Simulation summary

We ran r²SCAN on an In atom (with a share of the trapped electrons; neighbours O at 2.15, 2.18, 2.20, 2.27 and 2.31 Å; nearest metal Zn at 2.62 Å; 2.53 Å from the defect) at interstitial H (charge -1; as a hydroxyl; nearest metals Ga at 2.4 Å, In at 2.5 Å, Ga at 2.5 Å, Zn at 2.6 Å and Zn at 2.6 Å) in amorphous In-Ga-Zn oxide (In:Ga:Zn = 5:1:6) (remark: not checked against measurements; a learned potential made the glass; it may ionize in a larger cell; metals trap two of the electrons, and in HSE06 such forms are almost never as stable as charge +1; includes a lasting rearrangement of the glass; without the cell's charged background, about 0.2 eV higher per unit of positive charge; with the core hole its sign may differ) and found that its initial-state In 1s core-level binding energy shift relative to the In average in the defect-free film is 0.21 eV and its In 1s BE shift (initial state only, same atom, defective minus pristine) is 0.05 eV.

We ran r²SCAN on an In atom (bonded to 5 O; 3.98 Å from the defect) at an O vacancy holding one H (charge +1; as H on metal; the missing O was bonded to 1 In and 3 Zn; nearest metals Zn at 1.9 Å, Zn at 1.9 Å, In at 2.4 Å, Zn at 2.8 Å and In at 3.0 Å) in a-In-Zn-O (cation ratio In:Zn = 1:2) (remark: not checked against measurements; a learned potential made the glass; includes a lasting rearrangement of the glass; without the cell's charged background, about 0.2 eV higher per unit of positive charge; with the core hole its sign may differ) and found that its initial-state In 1s core-level binding energy shift relative to the In average in the defect-free film is 0.33 eV and its In 1s BE shift (initial state only, same atom, defective minus pristine) is -0.19 eV.

When an In atom (bonded to 6 O; 2.75 Å from the defect) at interstitial H (charge +1; as a hydroxyl; nearest metals In at 2.4 Å, In at 2.7 Å, In at 2.8 Å, In at 2.9 Å and In at 3.7 Å) in glassy In2O3 is calculated with r²SCAN (remark: not checked against measurements; a learned potential made the glass; without the cell's charged background, about 0.2 eV higher per unit of positive charge; with the core hole its sign may differ), the initial-state In 1s core-level binding energy shift relative to the In average in the defect-free film is -0.31 eV and the In 1s BE shift (initial state only, same atom, defective minus pristine) is 0.26 eV.

When an In atom (with a share of the trapped electrons; neighbours O at 2.12, 2.24, 2.25, 2.34 and 2.36 Å; nearest metal In at 2.87 Å; 3.97 Å from the defect) at interstitial H (charge -1; as a hydroxyl; nearest metals Ga at 2.3 Å, Zn at 2.6 Å, In at 2.7 Å, Ga at 2.7 Å and Ga at 3.0 Å) in amorphous oxide with a metal composition of In:Ga:Zn = 3:2:1 is calculated with r²SCAN (remark: not checked against measurements; a learned potential made the glass; it may ionize in a larger cell; metals trap two of the electrons, and in HSE06 such forms are almost never as stable as charge +1; without the cell's charged background, about 0.2 eV higher per unit of positive charge; with the core hole its sign may differ), the initial-state In 1s core-level binding energy shift relative to the In average in the defect-free film is 0.18 eV and the In 1s BE shift (initial state only, same atom, defective minus pristine) is -0.11 eV.

When an In atom (bonded to 5 O; to 6 O without the defect; 2.92 Å from the defect) at interstitial H (charge -1; as a hydroxyl; nearest metals Zn at 2.5 Å, In at 2.6 Å, In at 2.6 Å, Zn at 2.7 Å and In at 2.9 Å) in a-In-Zn-O (cation ratio In:Zn = 2:1) is calculated with r²SCAN (remark: not checked against measurements; a learned potential made the glass; it may ionize in a larger cell; metals trap two of the electrons, and in HSE06 such forms are almost never as stable as charge +1; includes a lasting rearrangement of the glass; without the cell's charged background, about 0.2 eV higher per unit of positive charge; with the core hole its sign may differ), the initial-state In 1s core-level binding energy shift relative to the In average in the defect-free film is 0.34 eV and the In 1s BE shift (initial state only, same atom, defective minus pristine) is 0.14 eV.